Computed values

GaAs, substitutional titanium impurity at the gallium site (Ti$_{Ga}$), charge -1, spin 1, about Td symmetry, nucleus: As with 4 Ga at 2.44 to 2.45 Å, 6.21 Å from the atom with the most spin, mean of 12 alike by HSE (remark: the isotropic part lacks core polarization; in a test radical the isotropic part was over 25% off the all-electron value) -> isotropic part of the ⁷⁵As hyperfine interaction 1.89 MHz, ⁷⁵As anisotropic HFCC (A∥ − A$_{iso}$)/2 0.21 MHz